formula & system & theory & remark & ΔBE (Zr 3d, Fermi-referenced solid minus vacuum-referenced ZrF$_{4}$ gas) [eV] \\
\hline
TiN(111)/orthorhombic Hf$_{0.5}$Zr$_{0.5}$O$_{2}$/TiN(111) stack with 5.6 additional O atoms per nm² & Zr atom (bonded to 8 O at 2.01 to 2.44 Å; bonded to the added O; 2.8 Å into the orthorhombic Hf0.5Zr0.5O2 from the electrode's outer plane that the polarization points away from) at interstitial O (1.5 Å into the orthorhombic Hf0.5Zr0.5O2 from the electrode's outer plane that the polarization points away from) in a stack & PBEsol ΔSCF on r2SCAN geometries & atoms' shifts narrowly missed their lab check; one small model of the interface; the oxide has a head-to-head domain wall; includes a wider rearrangement of the stack; atoms move off their sites; a final state screened by an electron from the metal, up to 1 eV under the poorly screened one; the oxide's binding energies are probably too high & -9.11 \\